DFT results

TiRh3 (space group Pm-3m) | DFT (LDA) | N(E) within ~0.4 eV of EF: 0.902 states/eV per atom
Al2AsSb (space group P3m1), neutral As vacancy (site 2 of 2), 32-site supercell, all Δμ = 0 relative to the elemental phases | DFT-HSE06 (remark: doubtful: it includes the strain energy of another functional's geometry) | ΔEf: 4.36 eV
Nb2RhCo2 (space group P4/mbm), Ag-for-Rh substitution, substituted fraction x = 1/6 | r²SCAN+rVV10 | substitution energy: 1.13 eV
WMoS3Se (space group P-3m1), I substituting for Se, 1 in 6 | r²SCAN+D3(BJ) | substitution energy: 1.84 eV
PtCu3 (space group P63/mmc), (0001) surface, 10.6 Å film | r²SCAN+SOC | vacuum work function: 5.13 eV
Ca2Ru2O7 (space group I41/amd), As-for-Ru substitution, substituted fraction x = 1/8 | DFT-r2SCAN | substitution energy: -0.69 eV
BaAg2GeSe4 (space group I222), Sn substituting for Ge, 1 in 4 | r²SCAN+SOC (remark: doubtful: it includes the strain energy of another functional's geometry) | substitution energy: -0.13 eV
(100)-oriented MgLaCu2Al surface (space group I-4m2), 4.1 Å thick film | DFT-HSE06 (remark: doubtful: it includes the strain energy of another functional's geometry) | surface energy per unit area: 1.08 J/m²
SrAgO2 (space group C2/m) | r²SCAN+rVV10 | average volume per atom: 15.2 A^3/atom
Ag2Al (space group P-62m), neutral Al vacancy (site 1 of 2), 27-atom cell | DFT-PBEsol (remark: doubtful) | N(E) within ~0.4 eV of EF: 0.203 states/eV per atom
Nb2CSe2 (space group P-3m1), N substituting for C, 11.1% N | r²SCAN+D3(BJ) (remark: doubtful: the cells may differ in a second way, such as a distortion that only some of them made, so their differences needn't come from the stated change) | N(E) within ~0.4 eV of EF: 0.239 states/eV per atom
(010)-oriented Sr2AgAl surface (space group P21/m), 9.3 Å thick film | DFT (LDA) (remark: doubtful: it includes the strain energy of another functional's geometry) | surface energy per unit area: 0.81 J/m²
Nb3Rh7 (space group C2/m) | DFT-PBEsol (remark: without LO-TO splitting) | highest phonon wavenumber at q = 0 (without LO–TO splitting): 240 1/cm
In8TeS2Se5 (space group Pm) | MACE-MPA-0+D3(BJ) (machine-learned potential) | formation energy per atom: -0.49 eV per atom
(110)-oriented CaAuZn3 surface (space group Cmcm), 5.1 Å thick film | DFT-HSE06 (remark: doubtful) | N(E) within ~0.2 eV of EF: 0.397 states/eV per atom
Zr4Ru (space group I4/m), neutral Zr vacancy, Ru-rich case, periodic cell with 25 atoms | r²SCAN+rVV10 (remark: doubtful: it includes the strain energy of another functional's geometry) | ΔEf: 2.39 eV
zinc selenide (ZnSe) (space group P42/mnm), (001) surface plane, 12.0 Å thick film | Stillinger-Weber (force field) | surface energy per unit area: 0.87 J/m²; vs lab value: ZnSe (F-43m): surface energy = 0.6 J/m² ((110) face, fracture energy, fracture experiments)
V11Co (space group Immm), (001) surface, 12.3 Å film | DFT (LDA) | N(E) within ~0.2 eV of EF: 1.365 states/eV per atom
Ga3AlN2As2 (space group Pm), neutral Al vacancy, calculated in a cell of 32 atoms | r²SCAN+SOC | N(E) within ~0.4 eV of EF: 0.139 states/eV per atom
BeGePAs (space group I212121), neutral P vacancy, 64-site supercell, all Δμ = 0 relative to the elemental phases | MACE-MPA-0 (machine-learned potential) | ΔEf: 2.06 eV
monocalcium aluminate (CaAl2O4) (space group P21/m), Ti-for-Ca substitution, substituted fraction x = 1/4 | DFT-PBEsol (remark: doubtful) | calculated largest gap near EF: 3.515 eV
sodium peroxide (NaO) (space group Cmce), (110) surface plane, 8.6 Å thick film | r²SCAN+D3(BJ)-ATM | IP: 3.46 eV
Pt4CuGa (space group C2/m), (100) surface, 5.5 Å film | DFT-r2SCAN | vacuum work function: 5.58 eV
Mg2SiTe4 (space group I-42m), neutral Si antisite on the Te site, calculated in a cell of 56 atoms | DFT-PBEsol | calculated largest gap near EF: 1.209 eV | calculated HOMO-LUMO energy gap ΔEHL: 1.209 eV